gaseous SiF2(NEtMe), name: (ethylmethylamido)difluorosilicon by binary-encounter-Bethe (BEB) theory on G0W0 levels//ωB97X-D3(BJ) (remark: not checked against measurements) -> electron-impact ionization rate constant (Maxwellian EEDF, Te = 2 eV) 3.2e-16 m³/s, electron-impact ionization rate constant (Maxwellian EEDF, Te = 3 eV) 2.5e-15 m³/s, electron-impact ionization rate constant (Maxwellian EEDF, Te = 5 eV) 1.7e-14 m³/s, electron-impact ionization rate constant (Maxwellian EEDF, Te = 10 eV) 9.5e-14 m³/s
third transition state in the aqueous cleavage of the Si-C bond of SiF3-CH=CH2 (a cluster model of a low-k film, as made or after a plasma) by OH⁻, 3 further explicit waters, etchant at 1 mol/L, associative path; at this point: Si-C breaks and H transfer by ωB97M-V/SMD//B3LYP-D4 -> Si-C WBO (bond to leaving group) 0.36, IAO partial charge of the central Si 1.92 e, IAO charge on the leaving C -0.57 e
Y substituting for Hf at the (-111) twin boundary in monoclinic HfO2, substituting at Hf site lying 2.0 Å from the boundary plane, total charge -1, one solute atom per 1.32 nm² by r2SCAN (remark: not checked against measurements; no finite-size charge correction; the two grains differ in potential) -> solute segregation energy, referenced to a substitutional site in bulk HfO2 (negative values favour segregation) -0.37 eV
bare Ta(110), surface Ta atom (bonded to 10 Ta, and to N of the adsorbate; 0.3 Å above the adsorbate-free surface's top heavy atom; one of 2 alike) beside intact adsorbed SiMe2(NMe2)2, coverage 0.81 per nm² by RPBE ΔSCF on r2SCAN+rVV10 geometries (remark: its lab check passed, but had no case like this; at best metastable, as a reacted form is lower) -> EB(Ta 4f7/2) (EF = 0, calibrated to one experimental line) 22.21 eV, Ta 4f7/2 binding energy shift relative to the substrate peak 0.65 eV
amorphous indium gallium oxide with an atomic In:Ga ratio of 1:5, O atom (neighbours Ga at 1.86 Å (which has 4 O), Ga at 1.92 Å (3 O), Ga at 1.98 Å (5 O); 2.4 Å from the defect) at an O vacancy (charge 0; the missing O was bonded to 1 In and 2 Ga; nearest metals In at 1.4 Å, Ga at 1.5 Å, Ga at 2.5 Å, In at 3.4 Å and Ga at 3.6 Å), spectrum broadened by 1 eV, photon energies calibrated using the experimental ZnO peak by LAK with a full core hole on r2SCAN geometries (remark: such values missed their lab check; a learned potential made the glass) -> E_onset (O K-edge, σ = 0.25 Mb) 532.32 eV, intensity-weighted mean energy of the O K-edge absorption (528–548 eV) 538.78 eV, 1st peak energy in O K-XANES (of 3 peaks) 533.7 eV, O K-edge absorption peak energy (2nd of 3 peaks) 535.3 eV, O K-edge absorption peak energy (3rd of 3 peaks) 541.4 eV
cubic CaF2 (Fm-3m, #225), Na substitutional on Ca adjacent to a Na substitutional on Ca, ground-state configuration in each charge state by DD-r2SCAN (remark: the spin is unsure; the supercell may bias an open shell's anisotropy; not checked against measurements) -> minimum dE_f/dε over defect orientations for biaxial tensile strain in the (001) plane, charge state 0 -92 meV/%, max. slope of formation energy vs. (001) biaxial tensile strain across orientational variants of the defect, charge 0 3 meV/%, dE_f/dε for uniaxial stress ∥ [110] (ε > 0 in tension, q = 0, min. over orientations) -45 meV/%, dE_f/dε for uniaxial stress ∥ [110] (ε > 0 in tension, q = 0, max. over orientations) 3 meV/%
parallel bilayer of CdI2-type ZnBr2 on HfSe2 midway between AbC AbC and AbC BcA stacking, sites labeled bottom to top, uppercase for anions and lowercase for cations, strained to the same lattice parameter by LDA (remark: not checked against measurements) -> total energy relative to the AbC AbC-stacked bilayer 19.57 meV per unit cell, interlayer separation measured between the facing planes of atoms 3.166 angstrom, electrostatic potential of the top vacuum region relative to the bottom one 113.4 mV
otherwise H-covered Ge(001)-2×1, reaction GeCl3* + H* → GeCl2* + HCl(g) (elimination from an adsorbed fragment; the group's Cl leaves with the other site's H) at neighbouring atoms of two dimers in one row (Ge-GeCl3 and Ge-H), 2.56 nm² cell by RPBE//r2SCAN+rVV10 (remark: not checked against measurements; the path's product lies well above the lowest) -> energy of reaction to the separated products 1.66 eV, ΔEr to the adsorbed product state, prior to desorption 1.84 eV, desorption energy of the gas-phase product -0.18 eV
zincblende InP, Rh substitutional on In, overall spin moment 1 μB when the defect charge is +1, 2 μB when it is 0 by DD-r2SCAN (remark: the spin is unsure; such values missed their lab check) -> ΔE_rel at q = +1, initial geometry q = 0 0.16 eV, Huang–Rhys factor S for relaxation in charge state +1 from the geometry of charge state 0 10, effective vibrational quantum ħΩ at charge +1 along the generalized coordinate Q between charge states +1 and 0 14 meV, ΔE_rel at q = 0, initial geometry q = +1 0.18 eV, Huang–Rhys factor S for relaxation in charge state 0 from the geometry of charge state +1 11, effective vibrational quantum ħΩ at charge 0 along the generalized coordinate Q between charge states +1 and 0 15 meV
Ta at the CSL interface of Cu(111) with two graphene layers, one solute per 0.66 nm² of interface, 12:13 surface-cell match, rotation angle 16.1°, graphene under -1.5% and -1.5% in-plane strain by r2SCAN+rVV10 (remark: not checked against measurements; an idealized interface, with no sites tried inside the graphene) -> surface segregation energy E_seg^surf relative to substitution in bulk Cu, solute on the Cu fracture surface (negative if bound) -0.02 eV
F-43m BAs with [C_As] = 2.3×10²¹ cm⁻³ (6.25% of As sites), neutral dopants in a periodic supercell, undoped r2SCAN lattice parameters, without SOC by HSE06 on r2SCAN geometries (remark: this method missed its lab check) -> rigid-band optical mass of the undoped host at the same hole density 0.380 m₀, unscreened intraband plasma energy ħω_p of the dopant-free host with the Fermi level rigidly shifted to the same hole density 2.88 eV
gaseous FeCl2(CO)3, name: tricarbonyldichloroiron by binary-encounter-Bethe (BEB) theory on G0W0 levels//ωB97X-D3(BJ) (remark: not checked against measurements; a ground state's spin is unsure) -> total electron-impact ionization cross section at 70 eV 18.7 Å², total electron-impact ionization cross section at 100 eV 18.8 Å², total electron-impact ionization cross section at 200 eV 15.8 Å², total electron-impact ionization cross section at 500 eV 9.78 Å², total electron-impact ionization cross section at 1000 eV 6.08 Å²
sinoite (Si2N2O), Bi substitutional on Si, charge 0, spin 1/2, about C1 symmetry, nucleus: O with 1 Si at 1.63 Å and 1 Bi at 2.10 Å, with the most spin by r2SCAN on HSE06 geometries (remark: in a test radical the isotropic part was over 25% off the all-electron value) -> isotropic ¹⁷O HFCC -97.6 MHz, anisotropic part b of the ¹⁷O hyperfine interaction (A∥ = a_iso + 2b) -50.5 MHz
dissociation step MoP(PF3)2(ad) → MoP(PF3)(ad) + PF3(ad) on β-Mo2N(001) with mixed Mo/N termination by RPBE//rev-vdW-DF2 (remark: the barrier may be too low, as DFT didn't follow the whole path) -> Ea from the adsorbed reactant 1.33 eV
amorphous In-Ga-Zn-O (In:Ga:Zn = 1:4:1), Ga atom (neighbours O at 1.88, 1.89 and 1.93 Å; H at 1.53 Å; nearest metal Ga at 2.87 Å; 1.53 Å from the defect) at an O vacancy holding one H (charge -1; as H on metal; the missing O was bonded to 3 Ga; nearest metals Ga at 1.7 Å, Ga at 1.7 Å, Ga at 1.7 Å, Ga at 3.5 Å and Ga at 3.7 Å) by LAK ΔSCF on r2SCAN geometries (remark: not checked against measurements; a learned potential made the glass; metals trap two of the electrons, and in HSE06 such forms are almost never as stable as charge +1; without the cell's charged background, about 0.2 eV higher per unit of positive charge) -> ΔEB(Ga 2p) with respect to the pristine-film Ga average -0.68 eV
the reaction PtCl2(CO)2* + Si* → PtCl(CO)2* + SiCl* on Si-terminated PtSi(011) (axes b < a < c) precovered with 15.8 Si per nm², 1.58 nm² cell by r2SCAN+rVV10//rev-vdW-DF2 (remark: the same calculation in rev-vdW-DF2 missed its lab check on clean surfaces' barriers; the surface itself rearranges; an adsorbed state may be short-lived; the search may have missed a lower arrangement of the layer; a lower path, on which other bonds change too, may exist; the barrier may be too low, as DFT didn't follow the whole path; DFT didn't follow the whole path; further bonds break past the saddle) -> energy barrier measured from the isolated adsorbed reactants 1.18 eV
β-Ga2O3, Sr substitutional on Ga, defect charge +2, S = 3/2, Ga position (6 × O, d_avg = 2.00 Å), ~Cs point symmetry by HSE06 (remark: a lower, rearranged state exists; a state with opposed spins is lower; the ground state is unsure) -> combined contribution of all gallium atoms to the net spin magnetisation -0.05 electrons, combined contribution of all oxygen atoms to the net spin magnetisation 3.04 electrons, combined contribution of all strontium atoms to the net spin magnetisation 0.02 electrons
GaAlSb2 (P-4m2), interstitial Mo, an ordered alloy by DD-RSH-CAM (remark: a lower state may be missing; this method missed its lab check on levels) -> zero-phonon line energy E_ZPL for capture of an electron by the defect with charge +1 0.62 eV, E_rel (e⁻ capture at q = +1) 0.13 eV, average phonon energy ⟨ħω⟩ for electron trapping at a defect of charge +1 22 meV, lower-bound estimate of the Huang–Rhys parameter S for electron trapping in charge state +1 5.7, classical NMP barrier (e⁻ capture, initial charge state +1) 0.48 eV, photoluminescence peak energy for radiative recombination of a conduction-band electron with the defect in charge state +1 0.49 eV
clean AlN(10-10) slab, N atom (in H7NSi3; bonded to 3 Si) of reacted trisilylamine (split into H7NSi3 (on N) and 2 × H (on Al)), surface concentration Γ = 1.08 nm⁻² by PBEsol ΔSCF on r2SCAN+rVV10 geometries (remark: its lab check passed, but had no case like this; other products may be lower) -> N 1s core ionization energy (relative to the vacuum level of the surface with no adsorbate, calibrated using one experimental peak) 403.13 eV, N 1s binding energy shift relative to the substrate peak 1.78 eV
amorphous In-Ga-Zn oxide (In:Ga:Zn = 2:3:1), Ga atom (with a share of the trapped electrons; neighbours O at 1.84, 1.90 and 1.91 Å; nearest metal Ga at 2.43 Å; 4.59 Å from the defect) at an O vacancy holding one H (charge -1; as H on metal; the missing O was bonded to 2 In and 1 Ga; nearest metals In at 1.6 Å, Ga at 2.4 Å, In at 2.4 Å, Ga at 2.8 Å and Zn at 3.1 Å) by LAK on r2SCAN geometries (remark: such values missed their lab check; a learned potential made the glass; metals trap two of the electrons, and in HSE06 such forms are almost never as stable as charge +1) -> nuclear quadrupole coupling constant C_Q of ⁷¹Ga -30.4 MHz, quadrupole asymmetry parameter η 0.22
rutile SnO2 (P42/mnm), interstitial Br, in the lowest form on its migration path by PBEsol (remark: a rival form or path lies close; not checked against measurements) -> lowest of the three principal elastic dipole components, charge +1, Fermi level pinned to the VBM (positive = lattice dilation) 14.2 eV, intermediate principal value of the elastic dipole tensor (positive = expansive) for charge state +1, Fermi level at the VBM 27.9 eV, largest principal value of the elastic dipole tensor in charge state +1 with the Fermi level at the VBM (positive for lattice expansion) 34.5 eV
zincblende GaAs (F-43m, #216), S substitutional on As adjacent to a Be substitutional on Ga, q = 0, C3v by r2SCAN -> defect bond length d_Be-S from a single-k-point calculation in the 64-site supercell 2.297 angstrom, total spin moment m_spin 0 μB
α-Al2O3 (R-3c, #167), Na substitutional on Al, charge +1, spin 3/2, about C3 symmetry, nucleus: Na with 6 O at 2.12 to 2.23 Å, part of the defect, 2.12 Å from the atom with the most spin by r2SCAN on HSE06 geometries (remark: the ground state is unsure; the isotropic part lacks core polarization) -> isotropic ²³Na HFCC 2.92 MHz, ²³Na axial hyperfine parameter b (with A∥ = a + 2b) -0.54 MHz
O3 adsorbed on Pt(111)-(2×2)-O with 0.25 ML O in fcc hollows, undissociated, 0.94 molecules/nm² by vdW-DF2 (remark: at best metastable, as a reacted form is lower in r2SCAN+rVV10; a bond of the surface opens) -> shortest interfacial O-Pt bond, adsorbate O to substrate Pt 2.08 angstrom